DFT results

1. RuCpEt(CO)2 adsorbed on amorphous SiO2 with 2.1 OSiMe3 and 2.1 OH per nm², undissociated, 0.69 molecules/nm²: HSE06-D3//r²SCAN+rVV10 (remark: not checked against measurements; one small patch, and a learned potential made the glass; the surface is metastable, as it has a lower form) Ead (negative values indicate attraction to the surface) -0.82 eV